Calculated properties

Within TPSS, tetragonal Pt2Fe5Pd (I4/mmm, tetragonal) (remark: doubtful: it includes the strain energy of another functional's geometry) is found to have an energy of mixing from PtPd3 and PtFe3 in the Pm-3m structure of -36.88 meV/atom.